DFT results

- TiO2(101) (anatase, initially bare) after HCl adsorption to a surface coverage of 2.6 per square nanometer, A = 1.16 nm² per surface cell: RPBE//r2SCAN+rVV10 vacuum potential energy step change from the unmodified surface, relative to the deep-slab potential 0.61 eV
- single gas-phase pair of neutral Sc and Sn atoms, lowest-lying state found, classical elastic scattering, repulsive part of the interaction, vs. relative kinetic energy: scalar-relativistic PBE0 (remark: not checked against measurements) elastic momentum-transfer cross section Qm at 100 eV 4.65 Å², elastic momentum-transfer cross section Qm at 300 eV 2.75 Å², elastic momentum-transfer cross section Qm at 1000 eV 1.43 Å², elastic momentum-transfer cross section Qm at 3000 eV 0.721 Å²
- Si(001)-(2×1):H surface with SB steps of the rebonded type, bare only at the reaction site, reaction SiH2Cl2(g) → SiHCl2* + H* (dissociative adsorption) at two neighbouring rebonded atoms at a step's foot (bare Si and bare Si), lateral cell area of 4.73 nm²: transition-state theory on r2SCAN+rVV10 (remark: this method missed its lab check on barriers; a barrierless path may exist) log10 of the rate in s⁻¹ per unoccupied site for gas-phase reactant at 1 Torr crossing the barrier at 400 °C 3.8, log10 of the rate in s⁻¹ per unoccupied site for gas-phase reactant at 1 Torr crossing the barrier at 600 °C 3.4, log10 of the rate in s⁻¹ per unoccupied site for gas-phase reactant at 1 Torr crossing the barrier at 800 °C 3.3, log10 of the rate in s⁻¹ per unoccupied site for gas-phase reactant at 1 Torr crossing the barrier at 1000 °C 3.2
- surface reaction HI* + O* → OH* + I* on the Al/Co-terminated CoAl(110) surface: rev-vdW-DF2 (remark: not checked against measurements) reaction energy for separately adsorbed reactants and products -1.61 eV
- gaseous 1-C6H12, name: 1-hexene: r2SCAN-D4//ωB97X-D3(BJ) (remark: this method's mean absolute error is over its lab check's limit) IP_vert 9.21 eV
- the gas-phase dissociative electron attachment e⁻ + MoClBr3 → MoBr3⁻ + Cl: ωB97M-V//ωB97X-D3(BJ) (remark: not checked against measurements) 0 K thermochemical threshold energy 0.55 eV
- gas-phase formation of B(CH2CH3)(CH3)2 and Zn(C2H5)(CH3) from B(CH3)3 and Zn(C2H5)2 via ligand exchange: PW6B95-D3(BJ)//ωB97X-D3(BJ) (remark: not checked against measurements) enthalpy of the singlet transition state for step 2 of 2 relative to the separated reactants at 298 K 5.1 kJ/mol
- tetragonal Ru2Al3 in I4/mmm, ruthenium self-interstitial, non-split, open-site interstitial, lowest E_f of those found: RPBE + dilute-defect thermodynamics (remark: not checked against measurements; uses lower magnetic states in which it wasn't relaxed) Arrhenius formation energy at 300 °C at exact stoichiometry 5.72 eV, E_f^eff (300 °C, 0.2 at.% excess Al) 6.78 eV, E_f^eff (300 °C, 0.2 at.% excess Ru) 4.65 eV
- clean copper (111) versus OH-terminated amorphous SiO2 (4.1 OH/nm²), initial uptake of (diisopropylamino)silane after the inhibitor butanethiol (100 Pa; a layer with a one-molecule gap in each cell wherever it stays), under 10 Pa of precursor: transition-state theory on rev-vdW-DF2//r2SCAN+rVV10 (no better than guessing on published processes) (remark: this method missed its lab check on sticking probabilities; first steps on ideal surfaces, not a film's selectivity; one patch of a glass that a learned potential made; the reference surface relaxed to a lower form; the slab has a lower form; this approach missed its lab check on selectivity; uptake on Cu(111) may be too high) log10 of the relative uptake rate on Cu(111) versus SiO2 at 150 °C -27.5, log10 of the relative uptake rate on Cu(111) versus SiO2 at 250 °C -22.4
- aqueous reaction H3PO4 + Ge(OH)3(NHGe(OH)3) → P(O)(OH)2(OGe(OH)3) + Ge(OH)3(NH2), 1 M in pure H2O, no dissociation, no explicit solvent waters: LC-ωPBE-D3(BJ)/SMD//B3LYP-D4 (remark: checked against only a few measurements) Gibbs free energy of reaction at 25 °C -14.2 kJ/mol
- reaction Ta(HN(CH3)2)(N(CH3)2)3(NH)* → Ta(N(CH3)2)3(NH)* + HN(CH3)2* on N-terminated ε-TaN(10-11): rev-vdW-DF2 Ta-N bond length in the transition state (breaking bond) 3.01 Å, transition-state imaginary-mode wavenumber with immobile slab atoms, sign dropped 53 cm⁻¹, Bader charge on the adsorbate in the transition state (net) -0.37 e, ΔE_ZPE‡ for the forward reaction -0.04 eV
- 4-layer stack of BN in Ab Bc Ca Ab stacking, stacking listed bottom to top, anions in uppercase: DFT (LDA) (remark: not checked against measurements; the LDA lacks long-range dispersion) interlayer adhesion energy per interface 10.28 meV Å⁻²
- SiHF + F⁻ channel of DEA to gaseous SiHF2: r2SCAN-D4//ωB97X-D3(BJ) (remark: not checked against measurements) 0 K thermochemical threshold energy 2.21 eV
- indium-doped zinc blende Al0.75Sc0.25N, 8.33 at.% on the cation sublattice, 0 GPa, Al32Sc12In4N48 quasirandom supercell, single configuration: r2SCAN+rVV10 (remark: not checked against measurements) energy above the wurtzite phase 91.4 meV per formula unit
- GaCl2(AsH3) + Cl⁻ channel of DEA to gaseous GaCl3(AsH3): r2SCAN-D4//ωB97X-D3(BJ) (remark: not checked against measurements) 0 K thermochemical threshold energy 0.66 eV
- random bcc W0.833Ti0.167 at a shear displacement of b/2 on the (110) plane (b = 1/2[1-11]), before any segregation: DFT-r2SCAN (remark: not checked against measurements) generalized stacking fault energy (GSFE) 1708 mJ/m²
- amorphous HfO2 with 6.7 OH per nm², reaction O-H* + Hf(OtBu)4 → O-Hf(OtBu)3* + tBuOH (Hf(OtBu)4 = tetrakis(tert-butoxo)hafnium) at a full inhibitor layer of bis(dimethylamino)dimethylsilane (bound by SiMe2(NMe2)2 + H* → SiC4H12N* + C2H7N; 1.7 per nm²), less one molecule per cell,, 1.19 nm² cell, gas at 10 Pa: transition-state theory on optB88-vdW//r2SCAN+rVV10 (remark: not checked against measurements; crowded by its periodic images; one patch of a glass that a learned potential made; with estimated vibrations) log10 of the site-normalized net reaction rate in s⁻¹ at 150 °C, with competing channels neglected 3.9, log10 of the site-normalized net reaction rate in s⁻¹ at 250 °C, with competing channels neglected 4.0, log10 of the site-normalized net reaction rate in s⁻¹ at 350 °C, with competing channels neglected 3.1
- N-doped amorphous In-Zn-O (one N_O, In:Zn = 2:1), O site, d(O–In) = 2.11, 2.14, 2.16 Å and d(O–Zn) = 2.39 Å in the defect-free cell: HISS (remark: a learned potential made the glass; not checked against measurements, and a related check on crystals missed; a single hole may be bound too weakly; one site in one model) Ec − ε(+/0) 0.77 eV, Ec − ε(0/-) 0.14 eV, ε(+/0) − Ev 2.06 eV, ε(0/-) − Ev 2.69 eV
- Cu2O(100) surface bearing 5.6 bridging OH groups per nm², representing the native oxide of copper, reaction EtOH → OEt* + H* (by O-H scission; EtOH = ethanol), surface cell area 1.43 nm², p = 10 Pa: transition-state theory on r2SCAN+rVV10 (remark: this method missed its lab check on sticking probabilities; with estimated vibrations) log₁₀ of the Arrhenius prefactor for the surface reaction starting from the adsorbed state, in s⁻¹, at 250 °C 11.8, common logarithm of the forward reaction rate coefficient (per second, from the adsorbed state) at 250 °C 5.9
- reactant complex of the gas-phase reaction Al(CH3CH(CH3)O)(CH3)2 + Si(OCH3)(OSiH3)3 → Al(CH3CH(CH3)O)(CH3O)(CH3) + Si(CH3)(OSiH3)3, singlet; second reactant: a molecular model of a methoxy group; surface modeled: silica: PW6B95-D3(BJ)//ωB97X-D3(BJ) (remark: not checked against measurements) enthalpy at 298 K with respect to the infinitely separated reactants -108.9 kJ/mol
- step with initial state cyclo[C(C(C)(CH2))CHCHCCHCH]* and final state cyclo[C(C(C)(CH))CHCHCCHCH]* + H* on Ru (10-11): optB88-vdW//rev-vdW-DF2 (remark: the same calculation in rev-vdW-DF2 missed its lab check) forward barrier Ea,fwd, referenced to the adsorbed reactant 0.87 eV
- amorphous Si3N4 with surface densities of 4.3 NH2 and 4.3 NH per nm², reaction MoO2Br2 → MoO2Br2* (in which the surface's Si-N bond parts), slab cell with a surface area of 1.16 nm²: r2SCAN+rVV10 (remark: this method missed its lab check on barriers; its edge-sharing tetrahedra may be unusually reactive; one patch of a glass that a learned potential made; the slab has a lower form) reaction barrier from the adsorbed state 1.25 eV, ETS relative to the separated reactants -0.27 eV
- gas-phase reaction TiF4 + HI → TiF3I + HF: r2SCAN-D4//ωB97X-D3(BJ) (remark: the same calculation in ωB97M-V missed its lab check on transition metals' reaction enthalpies) ΔH_rxn at 298 K 42.2 kJ/mol
- pristine TiN(100), ordered monolayer of the thiol C12H26S (R-SH → RS* + ½ H2, R = dodecyl), molecular coverage 4.48 nm⁻², 2 per periodic cell: r2SCAN+rVV10 on rev-vdW-DF2 geometries (remark: not checked against measurements) ΔE_rxn per molecule (vs uncoated surface + gas, negative if favourable) -2.32 eV, bare-substrate work function 2.78 eV
- gaseous pyridine: ωB97X-D3(BJ) ZPE 2.439 eV
- the gas-phase dissociation C6F12O⁻ → CF3CFC(O)CF2CF3⁻ + CF3, parent molecule: perfluoro(2-methyl-3-pentanone): ωB97M-V//ωB97X-D3(BJ) (remark: not checked against measurements) 0 K dissociation energy 1.80 eV
- one Pd atom on a free-standing h-BN sheet, one layer thick, with a 21.8° grain boundary built from 5-7 dislocation cores with N-N bonds: rev-vdW-DF2 on r2SCAN+rVV10 geometries (remark: the same calculation in r2SCAN+rVV10 missed its lab check) binding energy at the global-minimum site with respect to the free atom, positive if bound 1.21 eV, saddle-point energy for passing through, measured from the free-atom limit 1.75 eV, energy relative to an adatom on the pristine sheet at its deepest site -0.10 eV, relative energy of the pass-through transition state (zero: adatom on pristine sheet) 2.86 eV
- amorphous indium gallium zinc oxide (In:Ga:Zn = 2:1:1 in atomic ratio) with interstitial oxygen, site forming a peroxide O–O dimer in charge state 0, first O bound to In (2.12 Å) and In (2.22 Å), second to Zn (2.01 Å) and In (2.16 Å): HSE06 (relaxed in HSE06) (remark: a learned potential made the glass; not checked against measurements, and a related check on crystals missed; one site in one model) effective Hubbard correlation energy U of the defect -1.25 eV
- lone Ru adatom on a suspended 1H-MoS2 sheet, one layer thick, with a 21.8° tilt boundary of pentagons and heptagons with Mo-Mo bonds: rev-vdW-DF2 on r2SCAN+rVV10 geometries (remark: the same calculation in r2SCAN+rVV10 missed its lab check) binding energy at the global-minimum site with respect to the free atom, positive if bound 6.03 eV, saddle-point energy for passing through, measured from the free-atom limit -4.93 eV, energy relative to an adatom on the pristine sheet at its deepest site -2.83 eV, relative energy of the pass-through transition state (zero: adatom on pristine sheet) -1.74 eV
- amorphous InGaZnO4 of low density (5.24 g/cm³), Ga atom (bonded to 4 O; 3.40 Å from the defect) at an O vacancy (charge 0; the missing O was bonded to 2 In and 2 Zn; nearest metals In at 1.5 Å, Zn at 2.3 Å, In at 2.3 Å, Zn at 3.3 Å and Ga at 3.4 Å): HSE06 on r2SCAN geometries (remark: such values missed their lab check; a learned potential made the glass) C_Q(⁷¹Ga) 17.1 MHz
- 4H-SiC in P63mc, Ti on Si's site next to interstitial C, 4H polytype, charge +2, Cs symmetry: DFT-r2SCAN C-C bond distance at the defect site 1.273 Å, net spin magnetic moment 0 μB
- adsorbed CH3NH2 on Si–Ti-terminated C54-TiSi2(131) (lattice constants ordered a < b < c): r2SCAN+rVV10//rev-vdW-DF2 (remark: the same calculation in rev-vdW-DF2 missed its lab check on binding energies) harmonic Gibbs free energy of adsorption at 10 Pa and 200 °C -0.52 eV, harmonic Gibbs free energy of adsorption at 10 Pa and 300 °C -0.28 eV, harmonic Gibbs free energy of adsorption at 10 Pa and 400 °C -0.05 eV